DFT results

compound  system  functional  remark  result
amorphous Ga-Zn oxide (Ga:Zn = 1:2)  Zn atom (neighbours O at 1.94, 1.96, 2.05 and 2.14 Å; nearest metal Ga at 2.89 Å; 5.11 Å from the defect) at an O vacancy with one H 2.9 Å away (charge 0; as H on metal; the missing O was bonded to 1 Ga and 3 Zn; the metals nearest to the vacant site are Zn at 1.7 Å, Zn at 1.9 Å, Ga at 3.4 Å, Zn at 3.4 Å and Ga at 3.6 Å)  HSE06 on r2SCAN geometries  not checked against measurements; a learned potential made the glass; the isotropic part lacks core polarization; this form is never the stable one in HSE06  isotropic ⁶⁷Zn hyperfine coupling 7.0 MHz; principal ⁶⁷Zn hyperfine value (smallest in size) 6.8 MHz; principal ⁶⁷Zn hyperfine value (middle in size) 6.9 MHz; principal ⁶⁷Zn hyperfine value (largest in size) 7.4 MHz
amorphous indium gallium zinc oxide with an atomic ratio of In:Ga:Zn = 1:3:6  metal with the most spin at an O vacancy holding one H (charge 0; with one electron trapped on metals)  r2SCAN meta-GGA  not checked against measurements; a learned potential made the glass; the isotropic part lacks core polarization; such forms are almost never the stable ones; most sites may ionize in a larger cell  isotropic ⁶⁷Zn hyperfine coupling (mean over 8 sites where that is Zn) 335 MHz; isotropic ⁶⁷Zn hyperfine coupling (lowest of 8 sites where that is Zn) 250 MHz; isotropic ⁶⁷Zn hyperfine coupling (highest of 8 sites where that is Zn) 451 MHz; scatter (1σ) of the isotropic ⁶⁷Zn hyperfine coupling (over 8 sites where that is Zn) 71 MHz